- Zn4Te3S (P-43m): at 0 K, r²SCAN+rVV10 max. clamped EO coefficient r_ij 3.30 pm/V, maximum clamped electro-optic figure of merit n³r 65.3 pm/V, maximum clamped EO figure of merit n³r/ε_r (ε_r in the field direction) 6.41 pm/V
- Tm4B6O15 (C2/c): at 0 K, the Pockels tensor max. clamped EO coefficient r_ij 0.00 pm/V, maximum clamped EO figure of merit n³r/ε_r (ε_r in the field direction) 0.00 pm/V, maximum clamped electro-optic figure of merit n³r 0.0 pm/V
- Ca2MgSi2O7 (P-421m, #113): at 0 K, r²SCAN max. clamped EO coefficient r_ij 0.06 pm/V, maximum clamped EO figure of merit n³r/ε_r (ε_r in the field direction) 0.02 pm/V, maximum clamped electro-optic figure of merit n³r 0.272 pm/V
- zinc telluride ZnTe: at 0 K, r²SCAN+rVV10 max. clamped EO coefficient r_ij 4.15 pm/V, maximum clamped electro-optic figure of merit n³r 90.8 pm/V, maximum clamped EO figure of merit n³r/ε_r (ε_r in the field direction) 8.82 pm/V
- magnesium zinc sulfide MgZn2S3 (Cc, #9): at 0 K, r²SCAN max. clamped EO coefficient r_ij 1.51 pm/V, maximum clamped EO figure of merit n³r/ε_r (ε_r in the field direction) 2.05 pm/V, maximum clamped electro-optic figure of merit n³r 16.0 pm/V
- scandium gallium oxide ScGaO3 (Pna21, #33): at 0 K, r²SCAN max. clamped EO coefficient r_ij 1.00 pm/V, maximum clamped electro-optic figure of merit n³r 7.9 pm/V, maximum clamped EO figure of merit n³r/ε_r (ε_r in the field direction) 0.57 pm/V